{"formula": "trigonal Sn4S2Se5Te", "sg": "P3m1", "xc": "r²SCAN+rVV10", "remark": "without LO-TO splitting", "top zone-centre optical mode [1/cm]": 313}